Calculated properties

HISS predicts that an As vacancy near the interface of Al2O3 on In0.5Ga0.5As(110) (3.1 Å into the In0.5Ga0.5As from interface 1, the upper (110) face of In0.5Ga0.5As against Al2O3, at a site bonded to 2 Ga + 2 In) (remark: one site in one model; shallow levels aren't counted; includes a wider rearrangement of the stack) has an equilibrium charge state with E_F = E_VBM of In0.5Ga0.5As of 1 e and a stable charge state at the CBM of In0.5Ga0.5As of -1 e.